Task: estimate the DFT-HSE06 result for trigonal KAgPbF<sub>6</sub> [P312].
Answer: elastic stiffness c33 17.81 GPa, elastic stiffness c44 9.24 GPa, Poisson's ratio (Hill) 0.324, polycrystalline longitudinal sound velocity 2.649 km/s, speed of sound (shear waves, polycrystal) 1.352 km/s and elastic-constant Debye temperature T<sub>D</sub> 167.2 K

Q: What does PET-MAD-S 1.6 (machine-learned potential) give for LiNbO3-type zinc metatitanate [R3c] (+0.8% uniaxial strain along [1-100])?
A: The strain energy E<sub>s</sub> is 0.494 meV atom⁻¹ and the uniaxial tensile stress (negative in compression) is 1.841 GPa.

Q: What does rVV10 give for Ta2Se [P4/nmm] (-2.4% uniaxial strain along [110], other dimensions held) (remark: without LO-TO splitting)?
A: The maximum zone-center phonon frequency (no LO-TO splitting) is 203 1/cm.

Task: estimate the AM05 result for tetragonal Ba<sub>3</sub>Mg<sub>2</sub>Zn [P4/mmm].
Answer: volume per atom 35.5 A^3/atom

Task: estimate the DFT-r2SCAN result for tetragonal Pt<sub>4</sub>SeS<sub>3</sub> [I-42m].
Answer: volume per atom 19.4 A^3/atom

Task: estimate the DSH result for orthorhombic germania [Fddd].
Answer: computed band-gap energy 5.81 eV
In experiments on GeO2 (rutile, P42/mnm), the band gap is 4.68 eV.

Task: estimate the r²SCAN+rVV10 result for orthorhombic MoGeSi [Fdd2].
Answer: volume per atom 14.1 A^3/atom

Q: What does mBEEF give for tetragonal V<sub>3</sub>Mn [P4/mmm]?
A: The volume per atom is 12.3 A^3/atom.